DFT results

Within r2SCAN meta-GGA, tetragonal TaPd6Cu in P4/mmm is found to have a shortest Ta–Pd bond length of 2.73 Å, a dNN(Pd–Pd) of 2.74 Å and a shortest Pd–Cu bond length of 2.75 Å.
tetragonal Hf3Pt12Ga in P4/mmm was studied in r2SCAN meta-GGA, where its density of states at the Fermi level equals 0.29 per eV per atom.
Within r2SCAN meta-GGA, cubic Na4BaPd3F12 in Im-3 is found to have an average QTAIM atomic volume of Na of 7.4 Å³, an average QTAIM atomic volume of Ba of 23.0 Å³, an average QTAIM atomic volume of Pd of 17.7 Å³ and an average QTAIM atomic volume of F of 13.9 Å³.
cubic Mn3AlC in Pm-3m was studied in r2SCAN meta-GGA, where its Mn 3d PDOS at EF (states/eV/Mn atom) equals 0.65, its Al 3p PDOS at EF (states/eV/Al atom) equals 0.18 and its C 2p PDOS at EF (states/eV/C atom) equals 0.17.
orthorhombic AgRhSnS3 in Cmcm was studied in r2SCAN meta-GGA, where its interband ε2 at 3 eV equals 9.4 and its interband ε2 at 5 eV equals 7.6.
Within r2SCAN+rVV10, monoclinic Ni2RhSe6 in C2/m is found to have a zz component of the Ni electric-field-gradient tensor in its principal axis system of 1.06 ×10²¹ V/m², an EFG asymmetry parameter η at the Ni site of 0.27, a Ni quadrupolar coupling constant CQ (absolute value) of 4.17 MHz, a highest NQR transition frequency for Ni of 2.11 MHz, a zz component of the Rh electric-field-gradient tensor in its principal axis system of 3.82 ×10²¹ V/m² and an EFG asymmetry parameter η at the Rh site of 0.16.
monoclinic Ti2RhGe2 in C2/m was studied in r2SCAN meta-GGA, where its zz component of the Rh electric-field-gradient tensor in its principal axis system equals 2.35 ×10²¹ V/m² and its EFG asymmetry parameter η at the Rh site equals 0.90.
perovskite yttrium orthochromite was studied in HSE06 hybrid DFT, where its calculated E_gap equals 4.43 eV.
Within r2SCAN+rVV10, monoclinic Ag2HgGeTe3Se in Cm is found to have an elastic modulus c11 of 53.4 GPa, an elastic modulus c12 of 27.9 GPa, an elastic modulus c13 of 37.0 GPa, an elastic modulus c22 of 59.4 GPa, an elastic modulus c23 of 29.7 GPa and an elastic modulus c33 of 44.4 GPa.
příbramite (copper antimony diselenide) in Pnma was studied in r2SCAN+rVV10, where its bulk modulus K equals 49 GPa.
Within r2SCAN meta-GGA, tetragonal Hf2GaBi3 in P-4m2 is found to have a modulus of rigidity (G) of 51.4 GPa, an E-modulus of 129 GPa, a Poisson's ratio of 0.25, a mass density of 12.1 g/cm³, a bulk modulus of 86.4 GPa and an elastic anisotropy (universal index) of 0.35.
Within r2SCAN shifted to the HSE06 gap, orthorhombic RhO(OH) (rhodium(III) oxide hydroxide) in Pmn21 is found to have an E_onset (direct absorption, α = 1/μm) of 3.25 eV, a calculated absorption onset relative to the band gap of 0.45 eV, an E_onset (direct absorption, α = 10/μm) of 3.33 eV, a linear absorption coefficient (direct transitions, 589 nm) of 0.00 per μm and an ideal solar cell efficiency for a 0.5 μm thick absorber with direct absorption only of 2.2 %.